[DFT (r2SCAN)] CrB-type YGe, (110) slab, 15.8 Å thick: average nearest-neighbor distance = 2.805 Å, film thickness (nucleus to nucleus) = 14.36 Å, separation of the closest pair of atoms = 2.676 Å
[DFT (r2SCAN)] La2Ir (space group P-3m1), (10-10) surface, 10.9 Å film: average nearest-neighbor distance = 2.791 Å, film thickness (nucleus to nucleus) = 9.093 Å, separation of the closest pair of atoms = 2.722 Å
[DFT (PBEsol)] HfCrP, (001) film, about 8 Å thick, with Fe for the outermost Hf (remark: doubtful): average nearest-neighbor distance = 2.400 Å, distance between the outermost atomic planes = 5.683 Å, shortest interatomic distance between a substituted site and the remainder of the film = 2.349 Å
[DFT (r2SCAN)] LaPtInGa2 (space group P4/nmm), (100) surface, 8.8 Å film: average nearest-neighbor distance = 2.695 Å, film thickness (nucleus to nucleus) = 7.483 Å, separation of the closest pair of atoms = 2.478 Å